DFT results

Within r2SCAN, Zr4CSb2N [P-3m1] is found to have a V/N of 17.8 A^3/atom.
Within r2SCAN, CsAc(SeO₃)₂ [#15] is found to have a V/N of 19.7 A^3/atom.
Within r2SCAN, LaPd₃Al₅ [#63] is found to have a V/N of 18.5 A^3/atom.
Within r2SCAN, Hf₄In₅Ga₂ [#10] is found to have a V/N of 20.6 A^3/atom.
Within r2SCAN+rVV10, FrTl₄Cl₅ [#71] is found to have a V/N of 34.4 A^3/atom.
YAuTe₂ [#38] was studied in r2SCAN+rVV10, where its V/N equals 26.9 A^3/atom.
C₉H₁₄Cl₃HgN [#40] was studied in r2SCAN+rVV10, where its V/N equals 11.4 A^3/atom.
Within r2SCAN, MgGa₁₄Sn [#38] is found to have a V/N of 19.3 A^3/atom.
Within r2SCAN, Ba3Ag4Al4 [Cmcm] is found to have a V/N of 26.4 A^3/atom.
Sr₂CoHfO₆ [#225] was studied in r2SCAN+U, where its V/N equals 12.0 A^3/atom.
Within r2SCAN, Sc₆IrZn₃ [#11] is found to have a V/N of 19.2 A^3/atom.
Within r2SCAN, Ta2Ir3B5 [Imm2] is found to have a V/N of 11.0 A^3/atom.
Within r2SCAN, YMg₄In₂ [#136] is found to have a V/N of 24.1 A^3/atom.
Zr₂CrB₆ [#191] was studied in r2SCAN, where its V/N equals 9.6 A^3/atom.
Na₃NpSn₂Se₆ [#12] was studied in r2SCAN+rVV10, where its V/N equals 25.7 A^3/atom.
Within r2SCAN+rVV10, Cs₂Er₂PuS₆ [#12] is found to have a V/N of 30.4 A^3/atom.
LaAu₄In [#216] was studied in r2SCAN, where its V/N equals 21.2 A^3/atom.
RuIr [#187] was studied in r2SCAN, where its V/N equals 13.8 A^3/atom.
Ba₄Pd₃Au [#25] was studied in r2SCAN, where its V/N equals 31.5 A^3/atom.
Within r2SCAN, NaLiCa₂F₆ [#146] is found to have a V/N of 13.3 A^3/atom.
Within r2SCAN+rVV10, CuPd2Te6 [P-31m] is found to have a V/N of 24.0 A^3/atom.
Within r2SCAN+rVV10, AgPoBr₄ [#66] is found to have a V/N of 31.7 A^3/atom.
Sr₂N₂S [#15] was studied in r2SCAN, where its V/N equals 20.6 A^3/atom.
Within r2SCAN, Y₆RhSe₃S₂ [#12] is found to have a V/N of 23.2 A^3/atom.
Within r2SCAN, YZr₂Ag [#99] is found to have a V/N of 23.7 A^3/atom.
Within r2SCAN, Ca₂ZnWO₆ [#12] is found to have a V/N of 11.7 A^3/atom.
Within r2SCAN, Ti₅NbFe₄ [#123] is found to have a V/N of 13.7 A^3/atom.
Mn₄Zn₅ [#139] was studied in r2SCAN, where its V/N equals 14.1 A^3/atom.
Within r2SCAN+rVV10, C₂₆H₂₄Cl₂CoN₄O₈ [#2] is found to have a V/N of 10.2 A^3/atom.
V₂Pd₈Si [#71] was studied in r2SCAN, where its V/N equals 14.8 A^3/atom.
EuFe₂(SeO₃)₄ [#10] was studied in r2SCAN+U, where its V/N equals 14.1 A^3/atom.
Within r2SCAN, NaLa₂RhO₆ [#14] is found to have a V/N of 13.2 A^3/atom.